Calculated properties

Crystal & Symmetry & Theory & Adsorption energy of whole N2 by a learned potential, which relaxed the structures [eV] \\
\hline
ZrWRu$_2$P$_2$(11$\bar{1}$) & #11 & PET-MAD & -1.85 \\
W$_4$TcP$_5$(001) & #8 & PET-MAD & -0.99 \\